First-principles data

Fe6 Mn1 Ni2 Pt1 (space group P4mm, no. 99)
functional: PBEsol
remark: doubtful: it relaxed to a cell whose proportions differ from the given one's by over 8%
formation energy: 0.01 eV per atom

Ta8Zn, (110) film, about 14 Å thick, with Ti for the outermost Ta
functional: HSE06
net magnetic moment: 0.70 μB per atom

Mg2 Mo1 Pd9 (space group P4/mmm, no. 123), neutral Pd antisite on the Mo site (PdMo), 48 atoms per supercell
functional: r2SCAN
density of states within about 0.4 eV of the Fermi level: 0.801 states/eV per atom

Ni2ZnAl2 (space group P-3m1), neutral Al vacancy, 30-atom cell
functional: r2SCAN
density of states within about 0.4 eV of the Fermi level: 0.451 states/eV per atom

Ba1 Ca1 Sb1 (space group P4/nmm, no. 129), (100)-oriented surface, t_film = 9.9 Å
functional: PBEsol
work function: 2.68 eV

Al3 Ba1 Zn1 (space group I-4m2, no. 119), (100)-oriented surface, t_film = 6.7 Å
functional: MACE-MPA-0 (machine-learned potential)
surface energy: 0.71 J/m²

Co (cobalt) (space group P6/mmm, no. 191), (0001)-oriented surface, t_film = 4.0 Å
functional: LDA
surface energy: 3.34 J/m²
lab value: Co (Fm-3m): mean surface energy 1.95 J/m² (solid-vapour, near melting point)

ScRhAs (space group P-62m)
functional: r2SCAN
density of states within about 0.2 eV of the Fermi level: 0.703 states/eV per atom

In2 Ni4 Sr1 (space group I4/mcm, no. 140), substitutional Al on the In site (AlIn), 1 of 8 replaced
functional: PBEsol
density of states within about 0.4 eV of the Fermi level: 0.816 states/eV per atom

Al1 As3 In3 Sb1 (space group Pmm2, no. 25), neutral In vacancy defect (VIn) (next to 3 As and 1 Sb), 32 atoms per supercell
functional: HSE06
calculated widest gap near the Fermi level: 0.247 eV
calculated gap between filled and empty levels: 0.000 eV

Ga4 Ge2 Sc3 (space group P-62m, no. 189), (10-10)-oriented surface, t_film = 17.8 Å
functional: HSE12
work function: 3.54 eV

Ag2 La1 Sn2 (space group I4/mmm, no. 139), (100)-oriented surface, t_film = 4.5 Å
functional: HSE12
remark: doubtful: it includes the strain energy of another functional's geometry
surface energy: 0.97 J/m²

Au1 Cs2 H5 (space group I4mm, no. 107), (100)-oriented surface, t_film = 15.5 Å
functional: WC
remark: doubtful: it includes the strain energy of another functional's geometry
surface energy: 0.14 J/m²

Sn2Si5C6Ge (space group P1), neutral Ge-on-Si antisite (site 3 of 5), 28-atom cell
functional: PBEsol
density of states within about 0.4 eV of the Fermi level: 0.097 states/eV per atom

Se4 Te1 V1 (space group P-1, no. 2), two-dimensional crystal, 1-layer
functional: HSE06+D3(BJ)
remark: doubtful: this k-mesh is coarse for a metal
ionization potential: 5.26 eV

Ag1 Co1 Y4 (space group C2/c, no. 15), (100)-oriented surface, t_film = 12.2 Å
functional: PBEsol
work function: 2.84 eV

Ir1 K1 S2 (space group R-3m, no. 166), (11-20)-oriented surface, t_film = 5.6 Å
functional: HSE06
calculated band gap: 0.00 eV

Ga1 N8 Sc6 Y1 (space group Pmm2, no. 25), neutral Sc vacancy defect (VSc) (site 3 of 6), 32 atoms per supercell
functional: HISS
calculated widest gap near the Fermi level: 0.765 eV
calculated gap between filled and empty levels: 0.000 eV
largest spin moment on one atom: 0.577 μB

C4 Hf1 Si2 Ta1 (space group P3m1, no. 156), (11-20)-oriented surface, t_film = 8.1 Å
functional: r2SCAN
work function: 3.41 eV

Co1 Ru1 Y2 (space group Fm-3m, no. 225), (110)-oriented surface, t_film = 11.8 Å
functional: SevenNet-l3i5 (machine-learned potential)
surface energy: 0.96 J/m²

As1 F6 In1 (space group R-3, no. 148), (11-20)-oriented surface, t_film = 7.6 Å
functional: r2SCAN
electron affinity: 3.59 eV

Se2 Ta1 Te2 Zr1 (space group P-3m1, no. 164), substitutional Nb on the Ta site (NbTa), 25% Nb doping
functional: r2SCAN+D3(BJ)
density of states within about 0.4 eV of the Fermi level: 0.381 states/eV per atom

Bi1 Pt9 Sn2 (space group P4/mmm, no. 123), neutral Pt vacancy defect (VPt) (site 1 of 4), 24-atom cell, chemical potentials of the pure elements
functional: PBEsol
formation energy: 0.36 eV

Cd1 Cl4 K2 (space group C2/m, no. 12)
functional: MACE-MPA-0 (machine-learned potential)
bulk modulus: 14 GPa